Simulation summary

MoW5Ir4Ni2 (Cm), -2.4% biaxial strain in the (001) plane | HSE06 | N(E) within ~0.4 eV of E_F 0.560 states/eV per atom
gadolinium cobalt germanide (GdCo2Ge2) (No. 139), sheared by +3% between the [001] and [100] axes | PBEsol+SOC | N(E) within ~0.4 eV of E_F 0.754 states/eV per atom | highest spin magnetic moment among all atomic sites 6.772 Bohr magnetons | largest single-atom μ_orb (magnitude) 0.049 Bohr magnetons